Computed values

Compound  System  Functional  Remark  Result
amorphous InGaZnO4 of low density (4.75 g/cm³)  In atom (bonded to 5 O at 2.05 to 2.20 Å), defect-free, quenched sample 7  r²SCAN with semicore states  such values missed their lab check, which had only other elements; a learned potential made the glass  ¹¹⁵In NQCC (C_Q) 392 MHz
splitting of chemisorbed CH3CH2C into adsorbed CH3CHC and a hydrogen adatom on Si-terminated Mo3Si(110)  -  r²SCAN+rVV10//rev-vdW-DF2  not checked against measurements  reaction energy relative to isolated adsorbed species, without coadsorbate interactions 0.19 eV
an adlayer of C2H5 on W(110)  1.14 nm² cell  RPBE//rev-vdW-DF2  -  average formation energy per adsorbed species at 0.9 per square nanometre, relative to CH4 and H2 in the gas phase 1.29 eV; average formation energy per adsorbed species at 2.6 per square nanometre, relative to CH4 and H2 in the gas phase 1.37 eV; average formation energy per adsorbed species at 3.5 per square nanometre, relative to CH4 and H2 in the gas phase 1.43 eV; average formation energy per adsorbed species at 5.3 per square nanometre, relative to CH4 and H2 in the gas phase 1.55 eV; average formation energy per adsorbed species at 6.1 per square nanometre, relative to CH4 and H2 in the gas phase 1.78 eV; average formation energy per adsorbed species at 7.9 per square nanometre, relative to CH4 and H2 in the gas phase 2.14 eV
neutral loss of NH2 on electron ionization of gaseous Mo(NH2)2 (products: Mo(NH2)⁺ + NH2 + 2 e⁻)  -  CCSD(T)//ωB97X-D3(BJ)  not checked against measurements  thermochemical reaction threshold ΔE(0 K) 10.40 eV